Calculated properties

Calculations on Sc₇InN₈ (space group No. 166) ([0001]–[1-100] shear strain: +1.12%) with DFT-PBE yield a mean distance to the nearest neighbour of 2.253 Å, a shortest distance from In to its first shell of neighbours of 2.300 Å and a longest distance from In to its first shell of neighbours of 2.336 Å.